Computed values

otherwise H-terminated Si(110), band of the Si-H stretch of SiH3 bonded to Si (one mode per cell) at the reacting site after the step Si2H6(g) → SiH3* + SiH3* (at two bonded surface atoms (bare Si and bare Ge)), cell area 1.3 nm² / r²SCAN+rVV10 (remark: not checked against measurements; the product may have lower forms) / surface-normal component of the infrared intensity per cell: 0.1 km/mol